Simulation summary

Task: estimate the ωB97M-V//r²SCAN+rVV10 result for the reaction O-Fe(iPr-amd)* + H2O → O-Fe(OH)* + HiPr-amd (co-reactant's ligand exchange; following O-H* + Fe(iPr-amd)2 → O-Fe(iPr-amd)* + HiPr-amd; the grafted Fe is bonded to one O and one OH of the surface; iPr-amd = N,N'-diisopropylacetamidinato) on hydroxylated α-cristobalite SiO2(101) with 4.9 single silanols per nm² (1.63 nm² cell) (remark: not checked against measurements).
Answer: adsorption energy before reaction (negative if bound) -0.69 eV, reaction energy (from the separated reactants to the separated products) 0.81 eV, reaction energy (from the separated reactants to the separated products, at the best site found) 0.41 eV, reaction energy (from the separated reactants to the adsorbed products, before desorption) -0.96 eV and desorption energy of the gaseous product 1.77 eV